DFT results

ordered In0.5Ga0.5BAs2 in P1, neutral Ga antisite on the As site (next to 3 B), 32-atom simulation cell, with respect to the elemental phases
functional: r²SCAN
formation enthalpy: 1.42 eV

ordered Au2Si0.5Ge0.5O3 in P1
functional: GW (G0W0@PBEsol)
calculated band-gap energy: 1.96 eV

Hf4AlC2Te in P-6m2, (11-20) surface plane, 8.4 Å thick film
functional: r²SCAN+SOC
remark: doubtful: it includes the strain energy of another functional's geometry
surface energy σ: 1.85 J m-2

MnFe2Ni3 in P4/nmm, (100) surface plane, 10.4 Å thick film
functional: GGA-PBEsol
average nearest-neighbor distance: 2.448 angstrom
slab thickness between the outermost nuclei: 9.197 angstrom
minimum atomic pair distance r_min: 2.415 angstrom

La8Rh5Ag in I-4, Zr substitutional on La (next to 1 Ag and 2 Rh), substituted fraction x = 1/16
functional: r²SCAN
lattice constant a: 9.138 angstrom
length of lattice vector c: 8.844 angstrom
average distance from the dopant site to its 3 nearest neighbors: 2.721 angstrom
change in cell volume per atom: -1.299 %

ordered Ba0.5Sr1.5Zn4AlSn3 in Fmm2
functional: HSE06
E_f: -0.38 eV atom⁻¹

In4AlAsSb4 in P1, Cd substituting for In (site 2 of 4), 1 in 12
functional: r²SCAN
calculated E_LUMO − E_HOMO: 0.000 eV

CuIrS2 in R-3m
functional: r²SCAN
atomic volume: 18.4 Å3/atom

Tl2MnSnTe4 in I-42m, (100) surface plane, 8.4 Å thick film
functional: HISS
remark: not the ground state
maximum site-projected spin moment: 4.691 μ_B

W3Se2Te4 in P-6m2, Br substitutional on Se, substituted fraction x = 1/8
functional: MS-B86bl
remark: doubtful
total magnetic moment per cell: 0.121 μ_B
maximum site-projected spin moment: 0.036 μ_B

Ti2TaAl9 in P-1
functional: r²SCAN
lattice constant a: 5.063 angstrom
b: 5.408 angstrom
length of lattice vector c: 7.407 angstrom

RhAg2In in P4/mmm, neutral Rh vacancy defect, 32-atom simulation cell, with respect to the elemental phases
functional: PET-OMAD-S (machine-learned potential)
formation enthalpy: 0.92 eV

ZnGa3Al12 in P4/mmm, neutral Al vacancy (site 2 of 5), 32-atom cell, from the pure elements
functional: MACE-MPA-0 (machine-learned potential)
formation enthalpy: 0.37 eV

InAl2NP2 in I-4m2, (100) surface plane, 7.5 Å thick film
functional: GGA-PBEsol
surface energy σ: 0.77 J m-2

ZrNbV4 in F-43m, Ta substitutional on vanadium, substituted fraction x = 1/16
functional: r²SCAN
lattice constant a: 7.265 angstrom
average distance from the dopant site to its 6 nearest neighbors: 2.665 angstrom
change in cell volume per atom: 1.469 %

V5Mo in P-3m1, Nb substitutional on vanadium (site 1 of 3), substituted fraction x = 1/30
functional: HSE06
remark: doubtful: it relaxed to a cell whose proportions differ from the given one's by over 8%
substitution energy E_sub: 0.28 eV

Zr2FePt9 in P4/mmm, neutral Fe antisite on the Pt site (site 1 of 4), 24-atom simulation cell, with respect to the elemental phases
functional: r²SCAN
remark: not the ground state
formation enthalpy: 0.00 eV

SnPtS2Se2 in Cm, sheet, 1 layer
functional: rVV10
remark: doubtful
conduction band minimum below the vacuum level: 4.74 eV

WSSe in Pm, 2D sheet, 4L
functional: HISS
remark: doubtful
conduction band minimum below the vacuum level: 3.91 eV

MgGa6Al in P4/mmm
functional: r²SCAN
electronic DOS in a window of about ±0.4 eV centered on the Fermi energy: 0.350 states/eV per atom

Ti4C3As in P63/mmc
functional: r²SCAN+rVV10
remark: doubtful: it includes the strain energy of another functional's geometry
E_f: -1.07 eV atom⁻¹

MgZn3S3Te in Pm
functional: HSE06
calculated largest E_g near the Fermi energy: 2.206 eV
calculated E_LUMO − E_HOMO: 2.206 eV

Ba2Sr2Pd in P4/mmm, neutral H interstitial, 30-atom simulation cell, with respect to the elemental phases
functional: r²SCAN
formation enthalpy: -0.67 eV

ZrNbCAs in P-3m1
functional: HSE06
electronic DOS in a window of about ±0.2 eV centered on the Fermi energy: 0.170 states/eV per atom

Pt3GaO8 in R-3m, Ge substituting for Ga, 1 in 4
functional: PET-OMat-S (machine-learned potential)
remark: doubtful: it includes the strain energy of another functional's geometry
substitution energy E_sub: -0.95 eV

B19 WIr, (110) surface plane, 8.2 Å thick film
functional: r²SCAN+SOC
vacuum work function: 4.59 eV

Hf3PtS8, neutral Pt antisite on the Hf site (site 1 of 2) in a sheet, 36-atom simulation cell, with respect to the elemental phases
functional: MACE-MPA-0 (machine-learned potential)
formation enthalpy: 4.06 eV

LaY4 in R-3m, (0001) surface plane, 14.4 Å thick film
functional: r²SCAN
surface energy σ: 0.98 J m-2

BaAg2Al in R-3m
functional: GGA-PBEsol
atomic volume: 25.9 Å3/atom

Hf4Pt4ZnCd3 in P-1
functional: GGA-PBEsol
E_f: -0.73 eV atom⁻¹

Ga3SeS2, sheet
functional: r²SCAN
remark: doubtful
conduction band minimum below the vacuum level: 3.53 eV

U2Co2Sn in P4/mbm
functional: PBEsol+SOC
remark: doubtful
calculated band-gap energy: 0.00 eV